According to TASK, an As dangling bond (backed by two Ga and one As) with O in place of the As near the interface of Al2O3 on As-terminated GaAs(001) (1.2 Å from interface 2 on the GaAs side, bottom As-terminated GaAs(001) surface in contact with Al2O3) (remark: one site in one model; one charge is only metastable; a nearby site is lower; a lower state of another sort isn't counted; includes a wider rearrangement of the stack; the same calculation in HSE06 missed its lab check) has an ε(0/-1) − E_VBM, GaAs of -0.08 eV. At the LAK on r²SCAN geometries level, an H atom (of a hydroxyl; nearest O at 0.997 and 1.68 Å; its O has Ga at 2.08 Å (which has 6 O), Zn at 2.08 Å (3 O), Ga at 2.18 Å (5 O)) at interstitial H (charge -1; as a hydroxyl; nearest metals Zn at 2.2 Å, Ga at 2.6 Å, Ga at 2.7 Å, Ga at 2.8 Å and Ga at 2.9 Å) in Ga-Zn-O in the amorphous phase (Ga:Zn at. ratio 5:1) (remark: such values missed their lab check, which had only other elements; a learned potential made the glass; metals trap two of the electrons; includes a lasting rearrangement of the glass) shows a ²H QCC (C_Q) of 0.199 MHz and an EFG asymmetry parameter η of 0.07. At the DD-PBE0 + transition-state theory with r²SCAN prefactors level, interstitial hydrogen in amorphous indium silicon zinc oxide (In:Si:Zn = 3:1:2) (site mean) (remark: a learned potential made the glass; not checked against measurements) shows a log₁₀ Γ (Γ in s⁻¹), minimum-barrier O-to-O proton hop, charge +1, T = 100 °C of 4.8, a log₁₀ Γ (Γ in s⁻¹), minimum-barrier O-to-O proton hop, charge +1, T = 250 °C of 7.2 and a log₁₀ Γ (Γ in s⁻¹), minimum-barrier O-to-O proton hop, charge +1, T = 400 °C of 8.6. According to harmonic transition-state theory on RPBE//rev-vdW-DF2, the reaction Ti(N(CH3)2)2Cl2* → Ti(N(CH3)2)2Cl* + Cl* on Al-terminated γ-TiAl(110) precovered with 6.6 H per nm² (surface cell area 1.37 nm²) (remark: the layer rearranges into a lower form than its reference; counts from the reactant's rearranged layer; may be too fast, as any rise to the separated fragments isn't counted) has a lg(k_fwd/s⁻¹) at 200 °C of 9.2, a lg(k_fwd/s⁻¹) at 300 °C of 9.9 and a lg(k_fwd/s⁻¹) at 400 °C of 10.5. According to RPBE, a 4-atom Zn cluster on Cu(100) (unreacted with the surface) (remark: the same calculation in r2SCAN+rVV10 missed its lab check; a larger cell may hold a lower, longer shape) has a heaped or upright minus flat-lying energy difference of 0.68 eV. At the HSE06-D3//r²SCAN+rVV10 level, SiMe3(NMe2) adsorbed on GaAs(100)-(2×2), ending in As dimers with one H each (associative (non-dissociative) adsorption at 0.78 nm⁻²) (remark: not checked against measurements; at best metastable, as a reacted form is lower in r2SCAN+rVV10) shows an adsorbate binding energy E_b (more negative = stronger binding) of -0.81 eV. According to DFT (r2SCAN), an O atom (bonded to 1 Ga and 2 Zn; 3.58 Å from the defect) at an O vacancy (charge +2; the missing O was bonded to 2 Ga and 1 Zn; nearest metals Ga at 1.6 Å, Ga at 2.0 Å, Zn at 2.4 Å, Ga at 3.3 Å and Zn at 3.3 Å) in amorphous oxide with a metal composition of In:Ga:Zn = 1:3:6 (remark: such values missed their lab check; a learned potential made the glass; includes a lasting rearrangement of the glass) has a NQCC C_Q for ¹⁷O of 3.68 MHz and an EFG asymmetry parameter η of 0.16. According to r²SCAN+rVV10, an N atom (in H3N2; bonded to 2 H and N, and to Pd of the surface) of the adsorbed product of the step N2H4 → NHNH2* + H* (N2H4 dissociates at a bond to H) on bare Pd(111) slab (areal coverage of 0.95 per square nanometer) (remark: the product may have lower forms) has an interatomic distance between bonded N and H atoms of 1.02 Å, a nitrogen–nitrogen bond length of 1.41 Å, a bond length between adsorbate N and surface Pd of 2.12 Å and a perpendicular height above the outermost heavy atom of the adsorbate-free substrate of 2.1 Å.